We ran RPBE on Cl diffusion along the Σ9 (221)[1-10] symmetric tilt grain boundary in fcc Cu (remark: the same calculation in r2SCAN missed its lab check) and found that its vacancy-mediated migration barrier of substitutional Cl on Cu sites along [1-10], as an Cl–vacancy pair is 0.57 eV, its vacancy-mediated migration barrier of substitutional Cl on Cu sites along [11-4], as an Cl–vacancy pair is 0.64 eV and its Cl interstitial(cy) migration barrier along [11-4] is 0.54 eV.

When Cl diffusion along the Cu(111)/β-Si3N4(0001) coincidence interface (matched at 9:1 surface cells, rotated by 0°, Si3N4 strained by -0.3% and -0.3%) is calculated with RPBE (remark: the same calculation in r2SCAN missed its lab check; an idealized interface), the vacancy-mediated migration barrier of substitutional Cl on Cu sites along [-101], as an Cl–vacancy pair is 1.59 eV and the vacancy-mediated migration barrier of substitutional Cl on Cu sites along [1-21], as an Cl–vacancy pair is 1.59 eV.